{"formula": "gaseous RhCl3", "case": "10 Pa in 100 Pa of N2", "xc": "PBE0-D3(BJ)", "remark": "not checked against measurements; a ground state's spin is unsure", "log10 of the equilibrium monomer fraction at 100 °C, per formula unit": -5.7, "log10 of the equilibrium monomer fraction at 200 °C, per formula unit": -3.1, "log10 of the equilibrium monomer fraction at 300 °C, per formula unit": -1.4, "log10 of the equilibrium monomer fraction at 400 °C, per formula unit": -0.3}
{"formula": "gaseous ZrI4", "case": "10 Pa in 100 Pa of N2", "xc": "ωB97M-V//PBE0-D3(BJ)", "remark": "not checked against measurements", "log10 of the equilibrium monomer fraction at 100 °C, per formula unit": 0.0, "log10 of the equilibrium monomer fraction at 200 °C, per formula unit": 0.0, "log10 of the equilibrium monomer fraction at 300 °C, per formula unit": 0.0, "log10 of the equilibrium monomer fraction at 400 °C, per formula unit": 0.0}
{"formula": "gaseous MoOCl4", "case": "10 Pa in 100 Pa of N2", "xc": "ωB97M(2)//PBE0-D3(BJ)", "remark": "not checked against measurements", "log10 of the equilibrium monomer fraction at 100 °C, per formula unit": 0.0, "log10 of the equilibrium monomer fraction at 200 °C, per formula unit": 0.0, "log10 of the equilibrium monomer fraction at 300 °C, per formula unit": 0.0, "log10 of the equilibrium monomer fraction at 400 °C, per formula unit": 0.0}
{"formula": "gaseous MoI4", "case": "10 Pa in 100 Pa of N2", "xc": "ωB97M(2)//PBE0-D3(BJ)", "remark": "not checked against measurements; a ground state's spin is unsure", "log10 of the equilibrium monomer fraction at 100 °C, per formula unit": 0.0, "log10 of the equilibrium monomer fraction at 200 °C, per formula unit": 0.0, "log10 of the equilibrium monomer fraction at 300 °C, per formula unit": 0.0, "log10 of the equilibrium monomer fraction at 400 °C, per formula unit": 0.0}
{"formula": "gaseous ZrBr4", "case": "10 Pa in 100 Pa of N2", "xc": "ωB97M(2)//PBE0-D3(BJ)", "remark": "not checked against measurements", "log10 of the equilibrium monomer fraction at 100 °C, per formula unit": 0.0, "log10 of the equilibrium monomer fraction at 200 °C, per formula unit": 0.0, "log10 of the equilibrium monomer fraction at 300 °C, per formula unit": 0.0, "log10 of the equilibrium monomer fraction at 400 °C, per formula unit": 0.0}
{"formula": "gaseous NiCl2", "case": "10 Pa in 100 Pa of N2", "xc": "PBE0-D3(BJ)", "remark": "not checked against measurements; a ground state's spin is unsure", "log10 of the equilibrium monomer fraction at 100 °C, per formula unit": -3.6, "log10 of the equilibrium monomer fraction at 200 °C, per formula unit": -1.7, "log10 of the equilibrium monomer fraction at 300 °C, per formula unit": -0.4, "log10 of the equilibrium monomer fraction at 400 °C, per formula unit": 0.0}
{"formula": "gaseous Al(CH3)3", "case": "10 Pa in 100 Pa of N2", "xc": "ωB97M-V//PBE0-D3(BJ)", "remark": "not checked against measurements", "log10 of the equilibrium monomer fraction at 100 °C, per formula unit": 0.0, "log10 of the equilibrium monomer fraction at 200 °C, per formula unit": 0.0, "log10 of the equilibrium monomer fraction at 300 °C, per formula unit": 0.0, "log10 of the equilibrium monomer fraction at 400 °C, per formula unit": 0.0}
{"formula": "gaseous TaBr5", "case": "10 Pa in 100 Pa of N2", "xc": "PBE0-D3(BJ)", "remark": "not checked against measurements", "log10 of the equilibrium monomer fraction at 100 °C, per formula unit": 0.0, "log10 of the equilibrium monomer fraction at 200 °C, per formula unit": 0.0, "log10 of the equilibrium monomer fraction at 300 °C, per formula unit": 0.0, "log10 of the equilibrium monomer fraction at 400 °C, per formula unit": 0.0}
{"formula": "gaseous Al(CH3)2Cl", "case": "10 Pa in 100 Pa of N2", "xc": "ωB97M-V//PBE0-D3(BJ)", "remark": "not checked against measurements", "log10 of the equilibrium monomer fraction at 100 °C, per formula unit": -2.0, "log10 of the equilibrium monomer fraction at 200 °C, per formula unit": -0.2, "log10 of the equilibrium monomer fraction at 300 °C, per formula unit": 0.0, "log10 of the equilibrium monomer fraction at 400 °C, per formula unit": 0.0}
{"formula": "gaseous MoOF4", "case": "10 Pa in 100 Pa of N2", "xc": "CCSD(T)//PBE0-D3(BJ)", "remark": "not checked against measurements", "log10 of the equilibrium monomer fraction at 100 °C, per formula unit": 0.0, "log10 of the equilibrium monomer fraction at 200 °C, per formula unit": 0.0, "log10 of the equilibrium monomer fraction at 300 °C, per formula unit": 0.0, "log10 of the equilibrium monomer fraction at 400 °C, per formula unit": 0.0}